Computed values

TiTa3N4 (Pm-3m), (100) surface by r2SCAN -> surface energy σ 1.25 J m⁻²
V3PdSb4 (Cmcm), double counting: fixed, kelvin: 600 by PBEsol+DMFT at 600 K with a fixed double counting, paramagnetic -> gap in the paramagnetic DMFT spectral function 0.0 eV, DMFT mass enhancement 1/Z 3.40, Sommerfeld parameter γ per f.u. in dynamical mean-field theory (DMFT) 72.2 mJ/(mol K²), maximum persistent local moment μ$_{loc}$ (one Cartesian component, paramagnetic DMFT) 1.70 μ_B, largest instantaneous local magnetic moment along one axis from DMFT 2.46 μ_B
FeGa$_2$Ge (Cmcm) by r2SCAN -> density ρ 7.27 g/cm3, E$_{coh}$ per atom 3.41 eV/atom, density of states at the Fermi level 0.363 per eV per atom
TlSr$_4$Hf$_{12}$TaO$_{32}$ (P$\bar{1}$) by HSE06 -> bandgap calculated with spin–orbit coupling (SOC) 5.20 eV, density ρ 8.95 g/cm3, energy relative to competing phases 21 meV/atom
NaAgSn$_2$F$_{10}$·2H$_2$O (C2/m), (101) face by r2SCAN -> surface energy σ 0.19 J m⁻²
ZrSn$_2$O$_6$ (P2$_1$/c) by r²SCAN+rVV10 -> volume 11.9 A^3/atom
CoBr$_2$ (Pnma), (100) face by r²SCAN+rVV10 -> surface energy σ 0.32 J m⁻²
Ti$_2$Fe$_3$Co$_4$Si$_3$ (P$\bar{3}$m1) by r2SCAN -> shear modulus 116 GPa, Young's modulus E 298 GPa